SrMgZnAl₂ (space group Imm2) was studied in r2SCAN, where its Sr 4d contribution to N(EF) in states per eV per Sr atom equals 0.47, its Zn 3d contribution to N(EF) in states per eV per Zn atom equals 0.008 and its Al 3p contribution to N(EF) in states per eV per Al atom equals 0.42. Within r2SCAN, Ba₃Pd₄Sn₂ (space group C2/m) is found to have a Ba 5d contribution to N(EF) in states per eV per Ba atom of 0.50, a Pd 4d contribution to N(EF) in states per eV per Pd atom of 0.32, a Sn 5s contribution to N(EF) in states per eV per Sn atom of 0.043 and a Sn 5p contribution to N(EF) in states per eV per Sn atom of 1.02. Li₃PdPu₂Se₆ (space group C2/m) was studied in r2SCAN, where its Pd 4d contribution to N(EF) in states per eV per Pd atom equals 0.27, its Pu 6d contribution to N(EF) in states per eV per Pu atom equals 0.030, its Pu 5f contribution to N(EF) in states per eV per Pu atom equals 0.23 and its Se 4p contribution to N(EF) in states per eV per Se atom equals 0.11. Within r2SCAN, La₂PdPtSn₄ (space group Amm2) is found to have a La 5d contribution to N(EF) in states per eV per La atom of 0.58, a La 4f contribution to N(EF) in states per eV per La atom of 0.10, a Pd 4d contribution to N(EF) in states per eV per Pd atom of 0.25, a Pt 5d contribution to N(EF) in states per eV per Pt atom of 0.21, a Sn 5s contribution to N(EF) in states per eV per Sn atom of 0.057 and a Sn 5p contribution to N(EF) in states per eV per Sn atom of 0.27.